Simulation summary

WCo2Ni, (100) film, about 9 Å thick ({110} on the underlying tetragonal axes), with Fe for the outermost Co by LDA => net magnetization 0.46 μB per atom
monoclinic CaCo3MgO8 [No. 8] by HSE06 => net magnetization 0.23 μB per atom
Rb2LiTiCl6 [P-3m1], (10-10) surface, 6.0 Å film by HSE12s => net magnetization 0.10 μB per atom
tetragonal Au2Si2Sm [No. 139] by HSE12s => net magnetization 1.20 μB per atom